{"formula": "shorted SrRuO3(001)/BaTiO3(001)/SrRuO3(001) MFM stack (tetragonal P4mm ferroelectric, SrO electrode termination)", "case": "17 cation planes thick, ending in TiO2, at -2% biaxial strain, cubic perovskite SrRuO3 strained to fit the film, abrupt single-domain model, planes counted from the interface that the polarization points away from", "xc": "r²SCAN+rVV10", "remark": "not checked against measurements", "mean Bader charge per cation in cation plane 7 [e]": 2.29, "mean Bader charge per cation in cation plane 8 [e]": 1.56, "mean Bader charge per cation in cation plane 9 [e]": 2.29, "mean Bader charge per cation in cation plane 10 [e]": 1.56, "mean Bader charge per cation in cation plane 11 [e]": 2.29, "mean Bader charge per cation in cation plane 12 [e]": 1.56}
{"formula": "polar o-phase (Pca21) Hf0.5Zr0.5O2(001) with RhAl(110) top and bottom contacts shorted together", "case": "8 cation planes thick, ordered alloy, CsCl-type RhAl strained to fit the film, abrupt single-domain model, polarization counted from cubic fluorite, planes counted from the interface that the polarization points away from", "xc": "r²SCAN+rVV10", "remark": "not checked against measurements", "mean Bader charge per cation in cation plane 7 [e]": 2.67, "mean Bader charge per cation in cation plane 8 [e]": 2.41}
{"formula": "a shorted capacitor of tetragonal (P4mm) PbZr0.5Ti0.5O3 (001) between SrO-ended SrIrO3(001) electrodes", "case": "17 cation planes thick, ending in (Zr,Ti)O2, ordered alloy, cubic perovskite SrIrO3 strained to fit the film, abrupt single-domain model, planes counted from the interface that the polarization points away from", "xc": "r²SCAN+rVV10", "remark": "not checked against measurements", "mean Bader charge per cation in cation plane 7 [e]": 2.47, "mean Bader charge per cation in cation plane 8 [e]": 1.41, "mean Bader charge per cation in cation plane 9 [e]": 2.47, "mean Bader charge per cation in cation plane 10 [e]": 1.41, "mean Bader charge per cation in cation plane 11 [e]": 2.47, "mean Bader charge per cation in cation plane 12 [e]": 1.41}
{"formula": "shorted SrRuO3(001)/PbZr0.5Ti0.5O3(001)/SrRuO3(001) MFM stack (tetragonal P4mm ferroelectric, SrO electrode termination)", "case": "17 cation planes thick, ending in (Zr,Ti)O2, ordered alloy, cubic perovskite SrRuO3 strained to fit the film, abrupt single-domain model, planes counted from the interface that the polarization points away from", "xc": "r²SCAN+rVV10", "remark": "not checked against measurements", "mean Bader charge per cation in cation plane 7 [e]": 2.47, "mean Bader charge per cation in cation plane 8 [e]": 1.41, "mean Bader charge per cation in cation plane 9 [e]": 2.47, "mean Bader charge per cation in cation plane 10 [e]": 1.41, "mean Bader charge per cation in cation plane 11 [e]": 2.47, "mean Bader charge per cation in cation plane 12 [e]": 1.41}
{"formula": "a shorted capacitor of polar (Pca21) Hf0.5Zr0.5O2 (001) between W(110) electrodes", "case": "8 cation planes thick, ordered alloy, bcc W strained to fit the film, single domain, polarization counted from cubic fluorite, with Si in place of all the outermost cations at its top interface, polarized away from the top interface, planes counted from the interface that the polarization points away from", "xc": "r²SCAN+rVV10", "remark": "not checked against measurements; an interface reacted", "mean Bader charge per cation in cation plane 7 [e]": 2.66, "mean Bader charge per cation in cation plane 8 [e]": 2.29}
{"formula": "a shorted capacitor of polar (Pca21) Hf0.5Zr0.5O2 (001) between VN(110) electrodes", "case": "8 cation planes thick, ordered alloy, rock-salt VN strained to fit the film, single domain, polarization counted from cubic fluorite, planes counted from the interface that the polarization points away from", "xc": "r²SCAN+rVV10", "remark": "not checked against measurements; the electrode is strained by up to 6.4%; an electrode reconstructed; an interface reacted", "mean Bader charge per cation in cation plane 7 [e]": 2.66, "mean Bader charge per cation in cation plane 8 [e]": 2.51}
{"formula": "wurtzite-type AlN(0001) capacitor with V-terminated VN(111) electrodes at zero bias", "case": "8 cation planes thick, rock-salt VN strained to fit the film, abrupt single-domain model, planes counted from the interface that the polarization points away from", "xc": "r²SCAN+rVV10", "remark": "not checked against measurements; the electrode is strained by up to 5.6%; an electrode reconstructed", "mean Bader charge per cation in cation plane 7 [e]": 2.40, "mean Bader charge per cation in cation plane 8 [e]": 1.95}
{"formula": "tetragonal (P4mm) PbZr0.5Ti0.5O3(001) sandwiched between short-circuited Cu(001) electrodes", "case": "17 cation planes thick, ending in PbO, ordered alloy, fcc Cu strained to fit the film, single domain, planes counted from the interface that the polarization points away from", "xc": "r²SCAN+rVV10", "remark": "not checked against measurements; an interface reacted", "mean Bader charge per cation in cation plane 7 [e]": 1.40, "mean Bader charge per cation in cation plane 8 [e]": 2.46, "mean Bader charge per cation in cation plane 9 [e]": 1.40, "mean Bader charge per cation in cation plane 10 [e]": 2.46, "mean Bader charge per cation in cation plane 11 [e]": 1.40, "mean Bader charge per cation in cation plane 12 [e]": 2.46}